Computed values

Compound & Case & Theory & Remark & Ga 2p core-level shift (CLS) from the mean Ga binding energy in the pristine film [eV] \\
\hline
amorphous Ga2O3 & Ga atom (neighbours O at 1.81, 1.87 and 1.90 Å; H at 1.59 Å; nearest metal Ga at 3.12 Å; 1.59 Å from the defect) at an O vacancy holding one H (charge +1; as H on metal; the missing O was bonded to 3 Ga; nearest metals Ga at 2.0 Å, Ga at 2.0 Å, Ga at 2.2 Å, Ga at 3.1 Å and Ga at 3.3 Å) & r2SCAN ΔSCF & not checked against measurements; a learned potential made the glass; without the cell's charged background, about 0.2 eV higher per unit of positive charge & 0.01 \\